| Crystal | System | Functional | Calculated band gap E_g [eV] |
|---|---|---|---|
| triclinic V2Mg2O7 | +1.5% biaxial strain in the (001) plane | GGA-PBEsol | 2.75 |